Computed values

IrGaAl4 (I41/amd), (010) surface, 10.5 Å film / vdW-DF-cx (remark: doubtful: it includes the strain energy of another functional's geometry) / surface energy 1.60 J/m2
BaSrAu4 (P6/mmm), (11-20) surface, 7.1 Å film / DFT-r2SCAN / surface energy 0.78 J/m2
MgCdSeTe (Cc), (010) surface, 8.8 Å film / DFT-r2SCAN / surface energy 0.35 J/m2
CdZn2S2Te (P3m1), (11-20) surface, 6.1 Å film / SG4 (remark: doubtful: it includes the strain energy of another functional's geometry) / surface energy 0.32 J/m2
La5Sn2Ge (Pbam), (010) surface, 12.7 Å film / DFT-r2SCAN / surface energy 0.92 J/m2
NiCuSb2 (P-3m1), (11-20) surface, 14.2 Å film / DFT-r2SCAN / surface energy 0.85 J/m2
nickel germanide (NiGe) (P4/nmm), (001) surface, 14.4 Å film / DFT-r2SCAN / surface energy 1.35 J/m2
TaRu6Ga5 (Cmmm), (010) surface, 6.4 Å film / DFT-r2SCAN / surface energy 1.92 J/m2
MgRu2Al3 (P4/mmm), (101) surface, 11.7 Å film / DFT (LDA) (remark: doubtful: it includes the strain energy of another functional's geometry) / surface energy 2.41 J/m2
BaPt4Si4 (I4/m), (001) surface, 9.2 Å film / DFT-PBEsol / surface energy 1.16 J/m2
CaHf4Zn5 (P4/mmm), (110) surface, 4.7 Å film / HSEsol (remark: doubtful: it includes the strain energy of another functional's geometry) / surface energy 1.69 J/m2
Cs2SnCl2I2 (I4/mmm), (100) surface, 5.5 Å film / DFT-r2SCAN / surface energy 0.12 J/m2
RuNi5 (Pmmn), (010) surface, 7.5 Å film / r²SCAN+rVV10 (remark: doubtful: it includes the strain energy of another functional's geometry) / surface energy 2.72 J/m2
gallium niobate (GaNbO4) (Pnc2), (010) surface, 7.0 Å film / DFT-PBEsol / surface energy 1.66 J/m2
TiVO4 (C2/m), (001) surface, 18.5 Å film / PET-OMat-S (machine-learned potential) / surface energy 0.66 J/m2
KBiTe2 (R-3m), (11-20) surface, 4.5 Å film / DFT-HSE06 / surface energy 0.17 J/m2